DFT results

## Cd5OS4 in I-4m2, no. 119
TASK results
computed Eg,dir^TASK − Eg,fund^TASK: 0.00 eV

## SnTi2O6 in Pbcn, no. 60
TASK results
computed Eg,dir^TASK − Eg,fund^TASK: 0.14 eV

## K2Ge2O3 in I213
TASK results
computed Eg,dir^TASK − Eg,fund^TASK: 0.04 eV

## Ga3Cd7Sb3S7 in Pmm2, no. 25
TASK results
computed Eg,dir^TASK − Eg,fund^TASK: 0.00 eV

## W2Sn3O9 in P2_1/c, no. 14
TASK results
computed Eg,dir^TASK − Eg,fund^TASK: 0.02 eV

## Al2GaSi2As3 in R3m, no. 160
TASK results
computed Eg,dir^TASK − Eg,fund^TASK: 0.41 eV

## Ga2InSe4 in Cc, no. 9
TASK results
computed Eg,dir^TASK − Eg,fund^TASK: 0.06 eV

## Ga2BaO4 in P2_1, no. 4
TASK results
computed Eg,dir^TASK − Eg,fund^TASK: 0.00 eV

## MoN2 in P-6m2
TASK results
computed Eg,dir^TASK − Eg,fund^TASK: 0.26 eV

## SnPdZr in F-43m, no. 216
TASK results
computed Eg,dir^TASK − Eg,fund^TASK: 0.90 eV

## BaSe2 in P63/mmc
TASK results
computed Eg,dir^TASK − Eg,fund^TASK: 0.06 eV

## HfGeSe3 in R3m, no. 160
TASK results
computed Eg,dir^TASK − Eg,fund^TASK: 1.00 eV

## AgGaSi2P4 in Pc
TASK results
computed Eg,dir^TASK − Eg,fund^TASK: 0.14 eV

## GeSi7C8 in P-3m1, no. 164
TASK results
computed Eg,dir^TASK − Eg,fund^TASK: 1.62 eV

## Cd3MgSe4 in P-43m, no. 215
TASK results
computed Eg,dir^TASK − Eg,fund^TASK: 0.00 eV

## hexagonal Al2BaO4 in P6_3, no. 173
TASK results
computed Eg,dir^TASK − Eg,fund^TASK: 0.04 eV